Computed values

According to MGGAC, Mg2CdZnS4 [R3m] has a hole mass (harmonic mean over directions) of 1.071 m_e.

According to HISS, chalcopyrite-type ZnSnSb2 (+0.75% (110) biaxial strain) has a volume of 31.5 Å³/atom.

According to DFT-r2SCAN, ordered GaP0.2As0.8 [R3m] has a hole mass (harmonic mean over directions) of 0.149 m_e.

According to DFT (LDA), IrCo2Al3 [Cmmm] has a calculated band gap of 0.00 eV.

According to DFT (LDA), Cu2ZnI4 [P-42m] has a formation energy of -0.61 eV/atom.

According to PET-MAD-S 1.6 (machine-learned potential), TiRh2In [P4/mmm] (remark: doubtful: it relaxed to a cell whose proportions differ from the given one's by over 8%) has a bulk modulus of 165 GPa.

At the DFT (LDA) level, CSi3 [P2/m] shows a volume of 13.3 Å³/atom.

At the DFT-r2SCAN level, Pd2RhAl3 [P-3m1] shows a longitudinal speed of sound in a polycrystal of 5.619 km/s, a transverse speed of sound in a polycrystal of 2.473 km/s and an elastic Debye temperature of 345.7 K.